Compound & Space group & Case & Theory & Remark & Result \\
\hline
(100)-oriented MgNiRh$_2$ surface & I$\bar{4}$m2 & 3.7 Å slab & r²SCAN+rVV10 & - & work function φ 4.2 eV \\
C$_3$Cr$_2$Ti$_2$ & R$\bar{3}$m & - & GGA-PBEsol & without LO-TO splitting & highest-frequency Γ mode without LO–TO splitting 711 cm^-1 \\